According to DFT-PBEsol, H substituting for O (4-fold site) in hexagonal Gd2O3 [P-3m1] (1 in 18) has a net spin magnetisation per cell of 83 μB and a highest spin magnetic moment among all atomic sites of 6.804 μB. At the DFT-r2SCAN level, a Pb atom occupying an In lattice site (PbIn) (site 3 of 7) in In7N3P3As [Cm] (1 out of 14) shows a DOS within ~0.4 eV of EF of 0.127 states/eV per atom. According to DFT-r2SCAN, a neutral Hf vacancy defect (VHf) in Hf4NbN4 [I4/m] (supercell size: 36 atoms) has a DOS within ~0.4 eV of EF of 0.353 states/eV per atom. At the DFT-HSE06 level, the (110) face of SrCa2Au3 [P4/mmm] (7.7 Å thin film) (remark: doubtful) shows a DOS within ~0.2 eV of EF of 0.615 states/eV per atom. According to r2SCAN+SOC, the (100) face of BaScP [P4/nmm] (10.5 Å thin film) has a DOS within ~0.2 eV of EF of 1.150 states/eV per atom. At the DFT-r2SCAN level, a neutral W vacancy defect (Va_W) (site 1 of 2) in W2MoVTe8 [P3m1] (supercell size: 36 atoms) (remark: doubtful: the moment doesn't fit the electron count, so bands are partly filled on this k-mesh) shows a net spin magnetisation per cell of 3.341 μB and a highest spin magnetic moment among all atomic sites of 1.238 μB. According to DFT-r2SCAN, the (11-20) face of SrHOCl [P63mc] (4.1 Å thin film) has an E_surf of 0.49 J/m^2. At the MACE-MPA-0 (machine-learned potential) level, a neutral Se vacancy defect (VSe) (next to 3 Hg and 1 Mg) in MgHgSe2 [Pmn21] (relative to the pure elements, supercell of 32 atoms) shows a ΔEf of 1.72 eV. According to DFT-r2SCAN, La4Ge3 [I-43d] (remark: doubtful) has a DOS within ~0.4 eV of EF of 0.395 states/eV per atom. At the PBEsol+SOC level, the (10-10) face of Fe7Co2 [P-3m1] (3.4 Å thin film) shows a work function Φ of 4.36 eV. At the PET-MAD-S 1.6 (machine-learned potential) level, Mo substituting for V in VSiSb [P4/nmm] (1 in 8) shows a substitutional energy of 0.28 eV. According to DFT-r2SCAN, a neutral C vacancy defect (VC) (site 3 of 3) in Zr2Nb2C3 [R3m] (relative to the pure elements, supercell of 28 atoms) has a ΔEf of 1.89 eV. At the DFT-HSE06 level, the (110) face of HgZn2S3 [P21] (3.8 Å thin film) shows an E_surf of 0.23 J/m^2. According to HISS, Zr2AuGe2 [P4/mbm] has a DOS within ~0.2 eV of EF of 0.277 states/eV per atom. At the DSH level, an In atom occupying a W lattice site (InW) in WMo3Se7Te [P3m1] (1 out of 4) (remark: doubtful: the moment doesn't fit the electron count, so bands are partly filled on this k-mesh) shows a net spin magnetisation per cell of 1.5 μB and a highest spin magnetic moment among all atomic sites of 0.201 μB. According to DFT-r2SCAN, a neutral Ir vacancy defect (VIr) (site 1 of 3) in Hf4Ir3Cu [Pmm2] (supercell size: 32 atoms) has an average outward movement of the atoms coordinating the defect site of -0.012 Å and a largest displacement of a host atom of 0.147 Å. According to PET-MAD-S 1.6 (machine-learned potential), Hg6ZnCd5Se4Te8 [Fmm2] has a formation energy from the elements of -0.44 eV atom⁻¹. According to DFT-PBEsol, Ta2MoN3 [Pmc21] has a bulk modulus B0 of 321 GPa. According to PBEsol+SOC, a nanosheet of MnSnSe4 [P2/m] (N = 2 layers) has a work function Φ of 5.61 eV. At the optB86b-vdW level, a nanosheet of HfSTe [P3m1] (N = 3 layers) shows a calculated bandgap of 0.00 eV. At the DFT-PBEsol level, YNi2Zn4 [P42/mnm] shows a mean atomic volume of 14.6 Å³ per atom. At the DFT-PBEsol level, Mg4PdAu2 [R-3m] shows a formation energy from the elements of -0.58 eV atom⁻¹. According to r2SCANh, PbSi2C3 [P3m1] has a calculated width of the largest electronic gap close to EF of 0.831 eV and a calculated HOMO-LUMO energy gap ΔEHL of 0.831 eV. According to SOGGA, a neutral Cu vacancy defect (VCu) in CuTiGe [P63mc] (supercell size: 36 atoms) has a DOS within ~0.4 eV of EF of 0.519 states/eV per atom. According to DFT-PBEsol, a neutral La interstitial in LaAu4AgGa2 [R-3m] (32-atom cell, from the pure elements) (remark: doubtful) has a ΔEf of 1.44 eV. At the r2SCAN+D3(BJ)-ATM level, an As atom occupying a Ge lattice site (AsGe) (site 2 of 4) in Sn3Ge4 [R-3m] (1 out of 24) shows a DOS within ~0.4 eV of EF of 0.132 states/eV per atom. According to PET-OMat-S (machine-learned potential), CsCrVCl6 [P312] has a single-crystal elastic constant C44 of 5.36 GPa, a Poisson's ratio (Voigt–Reuss–Hill average) of 0.310, a longitudinal acoustic velocity (polycrystalline average) of 3.307 km/s, a vt (polycrystal) of 1.734 km/s and a ΘD (elastic) of 184.6 K. At the r2SCAN+SOC level, a neutral Zr self-interstitial (Zr_i) in HfZr2Cu [P4/mmm] (relative to the pure elements, supercell of 32 atoms) (remark: doubtful: it includes the strain energy of another functional's geometry) shows a ΔEf of 3.58 eV. At the DFT-HSE06 level, a neutral Se interstitial in Sn3Ge3Se5Te [P3m1] (36-atom cell, from the pure elements) (remark: doubtful: it includes the strain energy of another functional's geometry) shows a ΔEf of 2.19 eV. At the SOGGA level, the (11-20) face of Ta2NbSiC4 [P3m1] (6.6 Å thin film) shows a DOS within ~0.2 eV of EF of 0.407 states/eV per atom. According to DFT (LDA), a (001)-oriented slab of Ag4Cu (~11 Å slab cut parallel to the {103} planes of the tetragonal parent structure) has a DOS within ~0.2 eV of EF of 0.299 states/eV per atom. According to DFT-HSE06, the (11-20) face of In5N3P2 [R3m] (5.6 Å thin film) has a calculated direct gap Eg,dir of 1.357 eV.